Computed values

tetragonal AlAgTe$_{2}$ in I$\bar{4}$2d, aluminum-site phosphorus (PAl), substituted fraction x = 1/8 by MACE-MPA-0 (machine-learned potential) => substitution energy 2.5 eV
orthorhombic ZrI$_{2}$Cl in Ama2, zirconium-site tantalum (TaZr), substituted fraction x = 1/8 by PET-MAD-S 1.6 (machine-learned potential) (remark: doubtful: it includes the strain energy of another functional's geometry) => substitution energy 3.0 eV
tetragonal CuO in P4$_{2}$/mmc, oxygen-site bromine (BrO), substituted fraction x = 1/16 by GGA-PBEsol => substitution energy 2.5 eV
cubic RhRuMgSi in F$\bar{4}$3m, silicon-site gallium (GaSi), substituted fraction x = 1/8 by r2SCAN+SOC => substitution energy 0.9 eV